Computed values

Ag2 Al7 Y3 (C2/m), Zn-for-Al substitution (6-fold site), on 1 of 21 sublattice sites; DFT-PBEsol; substitution energy 0.21 eV
Ni2 Sc1 Zn10 (P-1), Co-for-Ni substitution, on 1 of 4 sublattice sites; DFT (r2SCAN); substitution energy 0.75 eV
Pd5 Ti2 (P-1), Zr-for-Ti substitution, on 1 of 8 sublattice sites; SevenNet-l3i5 (machine-learned potential); substitution energy -0.44 eV
Al1 In7 Sb8 (P1), Mg-for-In substitution (site 7 of 7), on 1 of 14 sublattice sites; hybrid DFT (HSE06) (remark: doubtful); substitution energy 0.30 eV
hexagonal WSi2 (P6222), Sr substituting for W, 1 in 9; BEEF-vdW (remark: doubtful: it includes the strain energy of another functional's geometry); substitution energy 4.43 eV
Ca5 Ga2 N4 (P2₁/c), Sc-for-Ca substitution (site 3 of 3), on 1 of 20 sublattice sites; r2SCAN+rVV10; substitution energy -1.88 eV
SnGe5Si2 (I-4), Al substituting for Sn, 1 in 5; DFT (r2SCAN); substitution energy 0.08 eV
Al2 In1 (P-3m1), Cd-for-Al substitution, on 1 of 18 sublattice sites; DFT-PBEsol; substitution energy 0.03 eV
Al3 As6 B2 In1 (P1), Hg-for-B substitution (site 1 of 2), on 1 of 4 sublattice sites; r2SCAN+D3(BJ)-ATM (remark: doubtful: a reported test of magnetic order or of stability may not show what is said of it); substitution energy -0.68 eV
Al11 Nb1 Ti4 (P4mm), Hf-for-Nb substitution, on 1 of 4 sublattice sites; hybrid DFT (HSE06) (remark: doubtful: it includes the strain energy of another functional's geometry); substitution energy 0.38 eV
Bi2 Ge3 O9 (P6₃/m), Ti-for-Ge substitution, on 1 of 6 sublattice sites; DFT (r2SCAN) (remark: doubtful: it includes the strain energy of another functional's geometry); substitution energy -4.17 eV
Ag5Al7 (Pm), Pt substituting for Ag (site 4 of 5), 1 in 10; DFT-PBEsol; substitution energy -1.90 eV
KV3O8 (P21/m), Ba substituting for K, 1 in 4; r2SCAN+D3(BJ); substitution energy -3.32 eV
Ta4V3Rh (P4/mmm), Mo substituting for Ta, 1 in 16; r2SCAN+SOC (remark: doubtful: it includes the strain energy of another functional's geometry); substitution energy 0.06 eV
B4 MgSe, Ge-for-Se substitution, on 1 of 24 sublattice sites; r2SCAN+rVV10 (remark: doubtful: it includes the strain energy of another functional's geometry); substitution energy 5.25 eV
SrRu4Sb12 (Im-3), Bi substituting for Sb, 1 in 24; MACE-MPA-0 (machine-learned potential); substitution energy 0.43 eV
Ga2 S1 Te1 (Cm), Hg-for-Ga substitution (site 1 of 6), on 1 of 18 sublattice sites; r2SCAN+D3(BJ); substitution energy 1.63 eV
Cd2Zn3O5 (Imm2), Al substituting for Zn (site 1 of 2), 1 in 9; DFT-PBEsol; substitution energy -3.58 eV
Al2 As5 Ga3 (I-4m2), Si-for-Ga substitution (site 2 of 2), on 1 of 9 sublattice sites; hybrid DFT (HSE06) (remark: doubtful: it includes the strain energy of another functional's geometry); substitution energy 2.03 eV
GeS2 (P42/nmc), Si substituting for Ge, 1 in 8; DFT (LDA) (remark: doubtful: it includes the strain energy of another functional's geometry); substitution energy -0.97 eV
Si2 Zr1 (C2/c), Bi-for-Si substitution (next to 4 Si and 4 Zr), on 1 of 20 sublattice sites; r2SCAN+rVV10+SOC (remark: doubtful: it includes the strain energy of another functional's geometry); substitution energy 1.78 eV
Ba1 Ga2 Pd3 (P6/mmm), Si-for-Ga substitution, on 1 of 12 sublattice sites; DFT-PBEsol; substitution energy 0.09 eV
fluorite-type PtAl₂ (Fm-3m), Sb-for-Pt substitution, on 1 of 16 sublattice sites; r2SCAN+SOC; substitution energy 2.41 eV
Cl2 Hg3 Te2 (I2₁3), I-for-Te substitution, on 1 of 8 sublattice sites; r2SCAN+D4 (remark: doubtful); substitution energy 0.82 eV
Pd1 Se3 Sn1, P-for-Se substitution (next to 3 Pd) in a sheet, on 1 of 12 sublattice sites; r2SCAN+D3(BJ); substitution energy 0.42 eV
As1 Li1 O4 Rb2 (P2₁), Sr-for-Rb substitution (7-fold site), on 1 of 8 sublattice sites; hybrid DFT (HSE06) (remark: doubtful: two programs disagree under PBEsol); substitution energy 0.13 eV
ZrS (I41md), Bi substituting for Zr, 1 in 18; MACE-MPA-0 (machine-learned potential); substitution energy 3.79 eV
Zr3MoRh2 (P-3m1), Pd substituting for Rh (site 1 of 3), 1 in 12; DFT (r2SCAN); substitution energy 0.60 eV
Ge4 Ni2 Sn1 Y4 (P-1), As-for-Ge substitution (8-fold site), on 1 of 12 sublattice sites; DFT (r2SCAN); substitution energy -0.53 eV
Br2 H1 K1 (I4/mcm), Cl-for-Br substitution, on 1 of 16 sublattice sites; WC; substitution energy -0.34 eV
Al3 Mg1 Zr12 (P4/mmm), In-for-Al substitution (site 2 of 2), on 1 of 6 sublattice sites; r2SCAN+rVV10 (remark: doubtful: it includes the strain energy of another functional's geometry); substitution energy 0.04 eV
Ru2Ge3 (P-4c2), Mg substituting for Ru (site 1 of 3), 1 in 16; hybrid DFT (HSE06) (remark: doubtful: it includes the strain energy of another functional's geometry); substitution energy 3.69 eV